Simulation summary

Task: estimate the B2GP-PLYP-D3(BJ)//ωB97X-D3(BJ) result for dissociative electron attachment to gas-phase LiH producing Li⁻ and H (remark: not checked against measurements).
Answer: thermodynamic threshold (T = 0 K) 1.83 eV